First-principles data

1. CaEuPdPtGe6 in Amm2: PBEsol mean distance from Ca to its 17 nearest neighbours 3.362 Å